Simulation summary

LDA gives orthorhombic Mg₂HgZnTeSe₃ (Pmm2) (remark: doubtful) a mean electronic relative permittivity of 7.401 and a long-wavelength refractive index (mean over directions) of 2.720.
PBEsol predicts that Li2RbPSe4 (I-42m) has a mean electronic relative permittivity of 5.071 and a long-wavelength refractive index (mean over directions) of 2.252.
PBEsol predicts that rhombohedral Zn₂AlBiO₆ (R3) ((11-20)-plane biaxial strain: -3%) (remark: doubtful) has a mean electronic relative permittivity of 5.790 and a long-wavelength refractive index (mean over directions) of 2.406.
r²SCAN predicts that Hf2ZrSe5S (Cm) (remark: doubtful) has a mean electronic relative permittivity of 10.71 and a long-wavelength refractive index (mean over directions) of 3.273.